Er-doped wurtzite GaN with Er on 4.17% of cation sites, fully relaxed, single Ga<sub>46</sub>Er<sub>2</sub>N<sub>48</sub> SQS / DFT (PBEsol) (remark: not checked against measurements) / lattice constant a: 3.206 Å / lattice constant c: 5.207 Å
zinc blende AlN doped with 16.7% Dy on the cation sites, fully relaxed, single Al<sub>40</sub>Dy<sub>8</sub>N<sub>48</sub> SQS / DFT (r2SCAN) (remark: not checked against measurements) / lattice constant a: 4.516 Å
wurtzite AlN co-doped with Zn (8.33% of cation sites) and Ti (8.33% of cation sites), (0001) layer biaxially strained by +3%, one Al<sub>40</sub>Zn<sub>4</sub>Ti<sub>4</sub>N<sub>48</sub> quasirandom cell, no configurational averaging / r²SCAN+rVV10 (remark: not checked against measurements) / lattice constant a: 3.232 Å / lattice constant c: 4.872 Å
polar orthorhombic (Pca21) ZrO2 with Sc on 18.8% of the cation sites and compensating vacancies on 4.69% of the O sites, stress-free, one quasi-random Zr26Sc6O61 cell / DFT (r2SCAN) (remark: not checked against measurements; a more distorted form of the stress-free polar phase is lower) / lattice constant a: 5.225 Å / lattice constant b: 5.067 Å / lattice constant c: 5.121 Å